DFT results

Si(100)-(2×1), with one H on each dimer atom, Mn atom (in C7H9Mn; bonded to 5 C, and to Si of the surface) of the adsorbed product of the step Si-H* + Mn(EtCp)2 → Si-Mn(EtCp)* + EtCpH, coverage 0.85 per nm² by r2SCAN ΔSCF on r2SCAN+rVV10 geometries (remark: its lab check passed, but had no case like this; its calibration, in a metal, may not carry over; the product may have lower forms; less sure, as electrons probably drifted into a level that the hole pulls down; about the mean of a spin-split line; less sure for a transition metal in a compound) → binding energy E<sub>b</sub> of the manganese 2p3/2 level with respect to the vacuum level of the surface without adsorbates (calibrated to one measured line) 645.40 eV